When CsLi2Cl3 (space group Pbcn) is calculated with r2SCAN+rVV10, the electron density-of-states effective mass is 0.42 m_0, the effective density of states at the conduction band edge at 300 K is 6.8e+18 cm^-3, the spacing of the two lowest CBs is 0.73 eV, the hole effective mass is 2.8 m_0, the hole DOS mass m<sub>dh</sub> is 5.9 m_0 and the effective density of states in the valence band at 300 K is 3.6e+20 cm^-3.

When CuSeS (space group Pmn21) is calculated with r2SCAN, the bulk elastic modulus is 78 GPa.

We ran r2SCAN on Ti2RhAl (space group F-43m) and found that its density of states at the Fermi level is 0.75 per eV per atom.

We ran r2SCAN+U on Y-type hexaferrite BaZnFe<sub>6</sub>O<sub>11</sub> and found that its site-resolved magnetic moment (Zn) is 0.03 μ_B.

We ran r2SCAN+rVV10 shifted to the HSE06 gap on Cl3 N1 Sr2 (space group #12) and found that its calculated absorption onset relative to the band gap is 0.07 eV, its photon energy at which the direct absorption coefficient reaches 10 μm⁻¹ is 3.78 eV, its direct absorption coefficient at 589 nm is 0.00 per μm and its ideal solar cell efficiency for a 0.5 μm thick absorber with direct absorption only is 7.8 %.

When Ir1 K1 O6 Pd1 (space group #149) is calculated with HSE06, the calculated E<sub>gap</sub> is 0.71 eV.

We ran r2SCAN on Ag5 Mg2 Zn5 (space group #12) and found that its 4d orbital population per Ag atom (occupied states) is 9.9, its Ag 4d-band center vs. E<sub>F</sub> (occupied states) is -5.49 eV, its 3d orbital population per Zn atom (occupied states) is 10 and its Zn 3d-band center vs. E<sub>F</sub> (occupied states) is -7.83 eV.

When Al2 Cu1 Ir1 (space group #67) is calculated with r2SCAN, the plasma energy is 1.94 eV, the rms band velocity at the Fermi level is 4.73 ×10⁵ m/s, the ρ<sub>0λ</sub> product is 75.5 ×10⁻¹⁶ Ω m², the plasma frequency along the direction where it is lowest is 1.76 eV, the maximum plasma frequency is 2.13 eV and the resistivity scaling figure of merit ρλ for the best axis is 55.8 ×10⁻¹⁶ Ω m².